| formula | symmetry | method | result |
|---|---|---|---|
| Ba1 F8 Mg1 Zn2 | #2 | DFT-r2SCAN | principal EFG component V_zz at the Ba site 18.4 ×10²¹ V/m²; asymmetry parameter of the electric field gradient at Ba 0.76; magnitude of the Ba quadrupole coupling constant 105 MHz; highest zero-field quadrupole resonance frequency of the Ba nuclei 57.4 MHz; principal EFG component V_zz at the Mg site 1.09 ×10²¹ V/m²; asymmetry parameter of the electric field gradient at Mg 0.95 |
| Ba2 Ga1 Ir2 Zn3 | #8 | DFT-r2SCAN | principal EFG component V_zz at the Ga site 7.18 ×10²¹ V/m²; asymmetry parameter of the electric field gradient at Ga 0.12; magnitude of the Ga quadrupole coupling constant 29.7 MHz; highest zero-field quadrupole resonance frequency of the Ga nuclei 14.9 MHz |
| Al1 Mn3 Ti2 | #194 | DFT-r2SCAN | principal EFG component V_zz at the Ti site -0.98 ×10²¹ V/m²; asymmetry parameter of the electric field gradient at Ti 0.85; magnitude of the Ti quadrupole coupling constant 5.82 MHz; highest zero-field quadrupole resonance frequency of the Ti nuclei 1.15 MHz; principal EFG component V_zz at the Mn site -3.03 ×10²¹ V/m²; asymmetry parameter of the electric field gradient at Mn 0.18 |
| Ca3In2Br8 | C2/m | r2SCAN+rVV10 | principal EFG component V_zz at the In site -2.05 ×10²¹ V/m²; asymmetry parameter of the electric field gradient at In 0.00; magnitude of the In quadrupole coupling constant 38.2 MHz; highest zero-field quadrupole resonance frequency of the In nuclei 6.37 MHz |
| Ag2 Ca2 Ga1 | #71 | DFT-r2SCAN | principal EFG component V_zz at the Ga site 2.35 ×10²¹ V/m²; asymmetry parameter of the electric field gradient at Ga 0.27; magnitude of the Ga quadrupole coupling constant 9.72 MHz; highest zero-field quadrupole resonance frequency of the Ga nuclei 4.92 MHz |
| C7H6N2O2S | #33 | r2SCAN+rVV10 | principal EFG component V_zz at the S site 18.5 ×10²¹ V/m²; asymmetry parameter of the electric field gradient at S 0.78; magnitude of the S quadrupole coupling constant 31.0 MHz; highest zero-field quadrupole resonance frequency of the S nuclei 17.0 MHz |
| PdGeSbO6 | C2/c | DFT-r2SCAN | principal EFG component V_zz at the Ge site 4.32 ×10²¹ V/m²; asymmetry parameter of the electric field gradient at Ge 0.31; magnitude of the Ge quadrupole coupling constant 20.5 MHz; highest zero-field quadrupole resonance frequency of the Ge nuclei 3.39 MHz; principal EFG component V_zz at the Sb site -9.60 ×10²¹ V/m²; asymmetry parameter of the electric field gradient at Sb 0.88 |
| y-Y2Si2O7 | - | DFT-r2SCAN | principal EFG component V_zz at the Y site 4.68 ×10²¹ V/m²; asymmetry parameter of the electric field gradient at Y 0.78 |
| CdC6O4Cl2·3H2O | #15 | r2SCAN+rVV10 | principal EFG component V_zz at the Cd site 8.84 ×10²¹ V/m²; asymmetry parameter of the electric field gradient at Cd 0.13; principal EFG component V_zz at the Cl site 35.8 ×10²¹ V/m²; asymmetry parameter of the electric field gradient at Cl 0.15; magnitude of the Cl quadrupole coupling constant 70.8 MHz; highest zero-field quadrupole resonance frequency of the Cl nuclei 35.5 MHz |
| Bi2 Fe2 O9 Pb1 Ti1 | #35 | r2SCAN+U | principal EFG component V_zz at the Pb site -14.7 ×10²¹ V/m²; asymmetry parameter of the electric field gradient at Pb 0.18; principal EFG component V_zz at the Bi site -25.8 ×10²¹ V/m²; asymmetry parameter of the electric field gradient at Bi 0.15; magnitude of the Bi quadrupole coupling constant 263 MHz; highest zero-field quadrupole resonance frequency of the Bi nuclei 43.7 MHz |
| Ir3 Ni1 Y4 | #47 | DFT-r2SCAN | principal EFG component V_zz at the Ni site 0.94 ×10²¹ V/m²; asymmetry parameter of the electric field gradient at Ni 0.20; magnitude of the Ni quadrupole coupling constant 3.66 MHz; highest zero-field quadrupole resonance frequency of the Ni nuclei 1.84 MHz |
| N2 Sn1 Te2 | #12 | r2SCAN+rVV10 | principal EFG component V_zz at the Te site -7.99 ×10²¹ V/m²; asymmetry parameter of the electric field gradient at Te 0.06 |
| B2 Co5 Si1 Zn2 | #127 | DFT-r2SCAN | principal EFG component V_zz at the B site 0.23 ×10²¹ V/m²; asymmetry parameter of the electric field gradient at B 0.92; magnitude of the B quadrupole coupling constant 0.228 MHz; highest zero-field quadrupole resonance frequency of the B nuclei 0.129 MHz |
| F1 Ge1 La1 Mg1 | #129 | DFT-r2SCAN | principal EFG component V_zz at the F site -0.031 ×10²¹ V/m²; asymmetry parameter of the electric field gradient at F 0.00 |
| FrK3Te2 | Pmc21 | r2SCAN+rVV10 | principal EFG component V_zz at the Fr site 13.4 ×10²¹ V/m²; asymmetry parameter of the electric field gradient at Fr 0.06 |
| Ca2 N1 Tl2 | #164 | DFT-r2SCAN | principal EFG component V_zz at the N site 1.48 ×10²¹ V/m²; asymmetry parameter of the electric field gradient at N 0.00; magnitude of the N quadrupole coupling constant 0.732 MHz; highest zero-field quadrupole resonance frequency of the N nuclei 0.549 MHz |
| Ge2 Mg1 Ni1 O6 | #15 | r2SCAN+U | principal EFG component V_zz at the Mg site -1.43 ×10²¹ V/m²; asymmetry parameter of the electric field gradient at Mg 0.31; magnitude of the Mg quadrupole coupling constant 6.86 MHz; highest zero-field quadrupole resonance frequency of the Mg nuclei 2.02 MHz; principal EFG component V_zz at the Ni site -0.75 ×10²¹ V/m²; asymmetry parameter of the electric field gradient at Ni 0.20 |
| Ce1 Cs2 S6 Sm2 | #12 | r2SCAN+rVV10 | principal EFG component V_zz at the Cs site -12.4 ×10²¹ V/m²; asymmetry parameter of the electric field gradient at Cs 0.07; magnitude of the Cs quadrupole coupling constant 1.02 MHz; highest zero-field quadrupole resonance frequency of the Cs nuclei 0.219 MHz; principal EFG component V_zz at the Ce site 6.69 ×10²¹ V/m²; asymmetry parameter of the electric field gradient at Ce 0.08 |
| Bi1 Ce1 N1 Se2 | #129 | r2SCAN+rVV10 | principal EFG component V_zz at the Bi site -40.0 ×10²¹ V/m²; asymmetry parameter of the electric field gradient at Bi 0.00; magnitude of the Bi quadrupole coupling constant 408 MHz; highest zero-field quadrupole resonance frequency of the Bi nuclei 68.1 MHz; principal EFG component V_zz at the N site 0.64 ×10²¹ V/m²; asymmetry parameter of the electric field gradient at N 0.00 |
| C6HCl6N | #57 | r2SCAN+rVV10 | principal EFG component V_zz at the H site 2.81 ×10²¹ V/m²; asymmetry parameter of the electric field gradient at H 0.07; magnitude of the H quadrupole coupling constant 0.194 MHz; highest zero-field quadrupole resonance frequency of the H nuclei 0.149 MHz; principal EFG component V_zz at the N site -9.39 ×10²¹ V/m²; asymmetry parameter of the electric field gradient at N 0.02 |
| F6 Fr1 Zn2 | #162 | DFT-r2SCAN | principal EFG component V_zz at the Fr site -27.0 ×10²¹ V/m²; asymmetry parameter of the electric field gradient at Fr 0.00; principal EFG component V_zz at the Zn site 0.88 ×10²¹ V/m²; asymmetry parameter of the electric field gradient at Zn 0.00; magnitude of the Zn quadrupole coupling constant 2.61 MHz; highest zero-field quadrupole resonance frequency of the Zn nuclei 0.783 MHz |
| C8H5F | #14 | r2SCAN+rVV10 | principal EFG component V_zz at the F site 26.9 ×10²¹ V/m²; asymmetry parameter of the electric field gradient at F 0.19 |
| LiThPdGe2 | I-4m2 | DFT-r2SCAN | principal EFG component V_zz at the Ge site 7.51 ×10²¹ V/m²; asymmetry parameter of the electric field gradient at Ge 0.34; magnitude of the Ge quadrupole coupling constant 35.6 MHz; highest zero-field quadrupole resonance frequency of the Ge nuclei 5.87 MHz |
| Ge1 In1 Pt2 | #59 | DFT-r2SCAN | principal EFG component V_zz at the In site 7.13 ×10²¹ V/m²; asymmetry parameter of the electric field gradient at In 0.85; magnitude of the In quadrupole coupling constant 133 MHz; highest zero-field quadrupole resonance frequency of the In nuclei 20.8 MHz; principal EFG component V_zz at the Ge site -2.73 ×10²¹ V/m²; asymmetry parameter of the electric field gradient at Ge 0.21 |